Simulation summary

Task: estimate the HSE06 hybrid DFT result for a (0001)-oriented hexagonal Mg$_{3}$La surface (#194) (film 10.5 angstroms in thickness).
Answer: calculated bandgap energy 0.0 eV
In experiments on bulk Mg3La (Fm-3m), the band gap is 0 eV (a metal, no gap).